Calculated properties

Sc3Pd2Cu [P-3m1]; r²SCAN; formation energy from the elements -0.69 eV/atom
Tl2WBr4Cl2 [C2/m, #12]; r2SCAN+U+rVV10; formation energy from the elements -0.93 eV/atom
LiLaEuSe3 [C2/m]; r2SCAN+rVV10; formation energy from the elements -2.08 eV/atom
Yb2CdO2(SO4) [P-1, #2]; r²SCAN; formation energy from the elements -2.25 eV/atom
ordered CaCu2As0.5P1.5 [P-4m2, #115]; r²SCAN; formation energy from the elements -0.61 eV/atom
CsInSn2F8 [P-1, #2]; r²SCAN; formation energy from the elements -2.64 eV/atom
BaU2N4 [Fd-3m, #227]; r²SCAN; formation energy from the elements -1.55 eV/atom
NaFeCrF6 [P321, #150]; r2SCAN+U; formation energy from the elements -2.90 eV/atom
C13H17NO3S3 [P-1, #2]; r2SCAN+rVV10; formation energy from the elements -0.21 eV/atom
PuPt2GeH [Cmcm, #63]; r²SCAN; formation energy from the elements -0.74 eV/atom
ScMoO4F [C2/m, #12]; r²SCAN; formation energy from the elements -2.95 eV/atom
TiPt2Zn [I4/mmm, #139]; r²SCAN; formation energy from the elements -0.91 eV/atom
Li3NdSe3 [R-3, #148]; r²SCAN; formation energy from the elements -1.70 eV/atom
Rb3Zr2P5S18 [Cc, #9]; r2SCAN+rVV10; formation energy from the elements -0.92 eV/atom
C22H16N2O2 [P-1]; r2SCAN+rVV10; formation energy from the elements -0.13 eV/atom
BaLaMnNbO6 [P1, #1]; r2SCAN+U; formation energy from the elements -3.17 eV/atom